{"compound": "orthorhombic Zr4Ta2NiGe2", "space_group": "Amm2", "method": "OFR2", "remark": "doubtful: it includes the strain energy of another functional's geometry", "Zr6NiGe2–Ta6NiGe2 mixing energy (P-62m endmembers as reference) [meV per atom]": 75.16}